Calculations on the reaction Ru(PhEt)* + H2 → RuH(PhEt·H)* on amorphous Si3N4 with 4.3 NH2 and 4.3 NH per nm², carrying the product of Ru(PhEt)(Et-chd) → Ru(PhEt)* + Et-chd (1.16 nm² surface unit cell, gas-phase pressure of 10 Pa) with transition-state theory on r²SCAN+rVV10 (remark: not checked against measurements; a lower path may exist; a spin crossing wasn't calculated; includes a rearrangement of the surface; its edge-sharing tetrahedra may be unusually reactive; one patch of a glass that a learned potential made; the precursor's own reaction is doubtful; the reference surface relaxed to a lower form; the slab has a lower form; the surface rearranged as it relaxed) yield a log10 of the prefactor of the reaction from the adsorbed state in s⁻¹ at 250 °C of 12.0 and a lg(k/s⁻¹) for the reaction starting from the adsorbed state, 250 °C of 7.9.
Calculations on the reaction Ru(EtCp)(dmpd) → C14H19Ru* + H* (by C-H scission; Ru(EtCp)(dmpd) = (2,4-dimethylpentadienyl)(ethylcyclopentadienyl)ruthenium) at a full inhibitor layer of butanethiol (bound by BuSH → C4H9S* + ½ H2; 6.1 per nm²), less one molecule per cell, on pristine Cu(111) (1.48 nm² surface unit cell, gas-phase pressure of 10 Pa) with transition-state theory on optB88-vdW//r²SCAN+rVV10 (remark: not checked against measurements; a product has no bond to the surface, and might desorb; an unconfirmed saddle; with estimated vibrations) yield a log10(r_net / s⁻¹) per site at 150 °C, competing reactions neglected of -28.1, a log10(r_net / s⁻¹) per site at 250 °C, competing reactions neglected of -22.9 and a log10(r_net / s⁻¹) per site at 350 °C, competing reactions neglected of -19.4.
Calculations on H2O adsorbed on a full inhibitor layer of 1-hexyne (bound by BuCCH → C6H9* + ½ H2; 6.3 per nm²) on bare Ru(0001) (1.57 nm² cell, gas at 10 Pa) with transition-state theory on r²SCAN+rVV10 (remark: this method missed its lab check on layers' densities and losses) yield a log10 of the equilibrium fractional coverage by the intact molecule at 250 °C, ignoring reactions of -7.8.
With optB88-vdW//r²SCAN+rVV10, we obtain for the reaction Ru(tmm)(CO)3 → Ru(tmm)(CO)2* + CO* (Ru(tmm)(CO)3 = tricarbonyl(trimethylenemethane)ruthenium) at a full inhibitor layer of 3-hexyne (bound by hexyne → C6H9* + ½ H2; 3.0 per nm²) on pristine Pt(111) (simulation cell cross-section 1.67 nm²) (remark: not checked against measurements; a surface atom is drawn up, over an unknown barrier; the inhibitors move aside, over an unknown barrier) a reaction energy with the products still adsorbed, referenced to the separated reactants of 1.12 eV.
With optB88-vdW//r²SCAN+rVV10, we obtain for the reaction Ru(cymene)(chd) → Ru(cymene)* + chd* (Ru(cymene)(chd) = (1,3-cyclohexadiene)(p-cymene)ruthenium) at a full inhibitor layer of bis(dimethylamino)dimethylsilane (bound by SiMe2(NMe2)2 → SiC4H12N* + C2H6N*; 1.1 per nm²), less one molecule per cell, on clean (100) surface of TiN (simulation cell cross-section 1.78 nm²) (remark: not checked against measurements) a ΔE‡ relative to the separated reactants of -0.43 eV, an energy barrier with respect to the adsorbed state of 1.06 eV and a reaction energy with the products still adsorbed, referenced to the separated reactants of -2.13 eV.
Calculations on the reaction Ru(PhEt)(Et-chd) → Ru(PhEt)* + Et-chd* (Ru(PhEt)(Et-chd) = (1-ethyl-1,4-cyclohexadiene)(ethylbenzene)ruthenium) on pristine Co(0001) (1.47 nm² surface unit cell, gas-phase pressure of 10 Pa) with transition-state theory on rev-vdW-DF2//r²SCAN+rVV10 (remark: this method missed its lab check on sticking probabilities; from a constrained structure, not a true saddle; with estimated vibrations) yield a decadic logarithm of the reverse reaction rate constant, k in s⁻¹, at 250 °C of -10.4 and a log10 of the reactive uptake coefficient at 250 °C of 0.0.
With transition-state theory on optB88-vdW//r²SCAN+rVV10 (no better than guessing on published processes), we obtain for the initial uptake of tetrakis(dimethylamido)hafnium with no inhibitor on bare W(110) versus β-Si3N4(0001) with 6.0 Si-H and 6.0 NH per nm² (partial pressure of the precursor: 10 Pa) (remark: r2SCAN+rVV10 missed its lab check on sticking probabilities; first steps on ideal surfaces, not a film's selectivity; this approach missed its lab check on selectivity; uptake on W(110) may be too high) a log10 of the adsorption rate ratio W(110)/H-terminated Si3N4 at 150 °C of 14.0, a log10 of the adsorption rate ratio W(110)/H-terminated Si3N4 at 250 °C of 13.5 and a log10 of the adsorption rate ratio W(110)/H-terminated Si3N4 at 350 °C of 13.0.
With optB88-vdW//r²SCAN+rVV10, we obtain for MoCl5 adsorbed on a full inhibitor layer of 1-octanethiol (bound by OctSH → C8H17S* + ½ H2; 6.1 per nm²) on pristine W(110) (simulation cell cross-section 1.48 nm²) (remark: not checked against measurements; the adsorbed precursor is ionized, so this holds only at about one per cell) a molecular ΔE_ads (negative for binding) of -0.94 eV.
With optB88-vdW//r²SCAN+rVV10, we obtain for the reaction O-H* + HfCl4 → O-HfCl3* + HCl at a full inhibitor layer of trimethoxy(propyl)silane (bound by Si(nPr)(OMe)3 + H* → SiC5H13O2* + CH4O; 2.0 per nm²), less one molecule per cell, on a-WO3 surface (4.1 OH nm⁻²) representing the native oxide of tungsten (simulation cell cross-section 1.46 nm²) (remark: not checked against measurements; an unconfirmed saddle; one patch of a glass that a learned potential made) a ΔE‡ relative to the separated reactants of -0.29 eV, an energy barrier with respect to the adsorbed state of 1.31 eV and an ETS(inhibited) − ETS(uninhibited), each at its best site of 0.50 eV.
With transition-state theory on optB88-vdW//r²SCAN+rVV10, we obtain for the reaction MoCl5 → MoCl4* + Cl* at a full inhibitor layer of acetylacetone (enol) (bound by Hacac + OH* → C5H7O2* + H2O; 3.3 per nm²), less one molecule per cell, on amorphous HfO2 film surface with an areal OH density of 6.7/nm² (1.19 nm² surface unit cell, gas-phase pressure of 10 Pa) (remark: not checked against measurements; from a constrained structure, not a true saddle; one patch of a glass that a learned potential made; the inhibitors move aside, over an unknown barrier; the top may be a constrained point on the way into the layer; with estimated vibrations) an Arrhenius activation energy of the surface reaction starting from the adsorbed state at 400 °C of 0.34 eV, a lg(k/s⁻¹) for the reaction starting from the adsorbed state, 400 °C of 9.5 and a log₁₀ of the forward reaction rate per surface site (s⁻¹) at 400 °C, back reaction ignored of 3.2.
Calculations on the reaction [C2H5O]* + Hf(NMe2)4 → NMe2* + [C2H5O]Hf(NMe2)3 (Hf(NMe2)4 = tetrakis(dimethylamido)hafnium) at a full inhibitor layer of ethanol (bound by EtOH → C2H5O* + ½ H2; 7.8 per nm²) on bare cubic TaN(100), distorted (1.54 nm² cell) with optB88-vdW//r²SCAN+rVV10 (remark: not checked against measurements; a structure isn't fully relaxed; a surface atom is drawn up, over an unknown barrier; from a constrained structure, not a true saddle; its electronic state is in doubt; the ideal slab's distortion is peculiar to this cell) yield a ΔE‡ relative to the separated reactants of 3.44 eV and an energy barrier with respect to the adsorbed state of 4.22 eV.
With HSE06-D3(BJ)//r²SCAN+rVV10, we obtain for the reaction O-H* + Ru(tmm)(CO)3 → O-Ru(CO)3(tmm·H)* (Ru(tmm)(CO)3 = tricarbonyl(trimethylenemethane)ruthenium) at a full inhibitor layer of butanethiol (bound by BuSH → C4H9S* + H*; 0.7 per nm²) on dried amorphous SiO2, with strained, exposed Si and 1.4 free OH per nm² (1.45 nm² cell) (remark: not checked against measurements; one patch of a glass that a learned potential made; the slab has a lower form) a reaction energy with the products still adsorbed, referenced to the separated reactants of -0.88 eV.
With optB88-vdW//r²SCAN+rVV10, we obtain for the reaction MoF6 → MoF6* (between the inhibitors) at a full inhibitor layer of trimethoxy(propyl)silane (bound by Si(nPr)(OMe)3 → SiC5H13O2* + CH2O* + ½ H2; 2.0 per nm²) on pristine Mo(110) (simulation cell cross-section 1.54 nm²) (remark: not checked against measurements; other bonds change too) a reaction energy with the products still adsorbed, referenced to the separated reactants of -3.51 eV.
With transition-state theory on optB88-vdW//r²SCAN+rVV10, we obtain for the reaction Mo(PhEt)2 → Mo(PhEt)* + PhEt (Mo(PhEt)2 = bis(ethylbenzene)molybdenum) on bare a-Al2O3 (1.11 nm² surface unit cell, gas-phase pressure of 10 Pa) (remark: r2SCAN+rVV10 missed its lab check on sticking probabilities; a lower path may exist; crowded by its periodic images; from a constrained structure, not a true saddle; includes a rearrangement of the surface; one patch of a glass that a learned potential made; with estimated vibrations) an Arrhenius activation energy of the surface reaction starting from the adsorbed state at 250 °C of 1.31 eV and a lg(k/s⁻¹) for the reaction starting from the adsorbed state, 250 °C of -1.5.
With transition-state theory on optB88-vdW//r²SCAN+rVV10, we obtain for MoO2Cl2 adsorbed on a full inhibitor layer of aniline (bound by aniline + OH* → C6H6N* + H2O; 3.3 per nm²) on (0001)-oriented hexagonal La2O3 with a hydroxyl-terminated surface carrying 10.0 OH sites per nm² (1.20 nm² surface unit cell, gas-phase pressure of 10 Pa) (remark: not checked against measurements; the slab has a lower form; the surface has many forms, and lower ones may exist; with estimated vibrations) a log10 of the equilibrium fractional coverage by the intact molecule at 400 °C, ignoring reactions of -6.7.
Calculations on the reaction MoO2(acac)* + H2 → MoHO2* + Hacac on amorphous MoO3 with 4.1 OH per nm² (a model of molybdenum's native oxide), carrying the product of O-H* + MoO2(acac)2 → O-MoO2(acac)* + Hacac (1.46 nm² surface unit cell, gas-phase pressure of 10 Pa) with transition-state theory on optB88-vdW//r²SCAN+rVV10 (remark: not checked against measurements; from a constrained structure, not a true saddle; one patch of a glass that a learned potential made; the precursor's own reaction is doubtful; with estimated vibrations) yield a log10(r_net / s⁻¹) per site at 150 °C, competing reactions neglected of -19.1, a log10(r_net / s⁻¹) per site at 250 °C, competing reactions neglected of -13.9, a log10(r_net / s⁻¹) per site at 350 °C, competing reactions neglected of -10.5 and a log10(r_net / s⁻¹) per site at 450 °C, competing reactions neglected of -8.0.